crystal; case; method; remark; result
α-cristobalite SiO2(101) with 4.9 single silanols per nm²; "O atom (in C6H16HfN2O; bonded to Hf; accepting 2 H bonds from O) of the adsorbed product of the step O-Hf(NEtMe)3* + O → O-HfO(NEtMe)2* + NEtMe (earlier: Hf(NEtMe)4 binds at O-H and loses NEtMe as HNEtMe), coverage 0.61 per nm²"; r2SCAN ΔSCF on r2SCAN+rVV10 geometries; "its lab check passed, but had no case like this; the product may have lower forms"; "O 1s BE (vs. E_vac of the adsorbate-free surface, one-point calibration to experiment) 534.90 eV; O 1s binding energy shift relative to the substrate peak -3.07 eV; O 1s CLS in the initial-state approximation, relative to the substrate peak -1.85 eV; final-state relaxation term in BE(O 1s) − BE(substrate O 1s) -1.22 eV"
bare monoclinic-phase HfO2 (-111) substrate; "surface O atom (bonded to 3 Hf, and to Zr of the adsorbate; 0.4 Å below the adsorbate-free surface's top heavy atom) beside intact adsorbed Zr(NMe2)4, coverage = 0.76/nm2"; HSE06 ΔSCF on r2SCAN+rVV10 geometries; its lab check passed, but had no case like this; "O 1s BE (vs. E_vac of the adsorbate-free surface, one-point calibration to experiment) 535.24 eV; O 1s binding energy shift relative to the substrate peak -0.25 eV"